Computed values

[r2SCAN molecular dynamics] S-modified Mo(100) (10.1 S nm⁻² added to the bare surface), recoil ejection of Mo from the surface, θ = 0° kick along the outward normal to Mo, 11.1 eV, anchored by 9 Mo-Mo and 4 Mo-S bonds, 1.56 Å below the highest atom, 0.79 nm² cell, 0 K, single trajectory: surface-normal KE of Mo (t = 12.8 fs) = 9.38 eV, surface-normal KE of Mo (t = 23.74 fs) = 7.13 eV, surface-normal KE of Mo (t = 38.67 fs) = 5.85 eV, surface-normal KE of Mo (t = 52.04 fs) = 5.17 eV, surface-normal KE of Mo (t = 69.43 fs) = 4.19 eV, surface-normal KE of Mo (t = 88.99 fs) = 3.25 eV